Computed values

| Crystal | Symmetry | Theory | Remark | Total magnetic moment per atom [μB per atom] |
|---|---|---|---|---|
| Na6Mg3CrSi2O12 | P1 | r2SCAN+U | the magnetic order is undecided | 0.08 |
| GaP3N6 | Fdd2 | r²SCAN | - | 0.00 |
| Cs3Pt3In5 | P-6m2 | r²SCAN | - | 0.00 |
| Cs2RbVTe4 | Pnma | r2SCAN+rVV10 | - | 0.00 |
| Y2NF3 | P-4m2 | r²SCAN | - | 0.00 |
| GeSiHI | P3m1 | r2SCAN+rVV10 | - | 0.00 |
| LaRu2RhB2 | Pmma | r²SCAN | - | 0.00 |
| ZrTa2S6 | P-31m | r2SCAN+rVV10 | - | 0.00 |
| LuMgF5 | P21/c | r²SCAN | - | 0.00 |
| CaGe2B6 | R3m | r²SCAN | - | 0.00 |
| FeZn7 | Fm-3m | r²SCAN | - | 0.31 |
| Tl3AsS4 | I-43m | r2SCAN+rVV10 | - | 0.00 |
| SrSn2Sb2 | R-3m | r2SCAN+rVV10 | - | 0.00 |
| ZnBe3Se4 | P-4m2 | HSE | - | 0.00 |
| HfSi | Cmcm | r²SCAN | - | 0.00 |
| Sc3SiC3 | P6_3mc | r²SCAN | - | 0.00 |
| AgTe2 | P-3m1 | optB86b-vdW | - | 0.00 |
| ScHfTiN3 | Imm2 | r²SCAN | - | 0.00 |
| Cu8ZnCoTa6O24 | R3 | r²SCAN | - | 0.00 |
| MnAlSi | C2/c | r2SCAN+rVV10 | - | 0.00 |
| CoTi2NbS6 | R-3 | r²SCAN | - | 0.07 |
| alpha-NaCoO2 | - | r2SCAN+rVV10 | - | 0.00 |
| Mg2AgB3 | Cmcm | r²SCAN | - | 0.00 |
| Na2CaTa2Nb2O8 | Amm2 | HSE | - | 0.00 |
| Sn4AsSe3 | R-3m | r2SCAN+rVV10 | - | 0.00 |
| In2WO6 | P321 | r²SCAN | - | 0.00 |
| ZnSc8Ti9N18 | P-31m | r²SCAN | - | 0.00 |
| Sn9W4Se4S19 | P3 | HSE06+D3 | - | 0.00 |
| YTh3C2As2 | R-3m | r²SCAN | - | 0.00 |
| TcRuSi | I4mm | GGA-PBEsol | - | 0.00 |
| RhSiSe | P2_1/c | r2SCAN+rVV10 | - | 0.00 |
| YNbO2(SeO3)2 | Cmce | r²SCAN | - | 0.00 |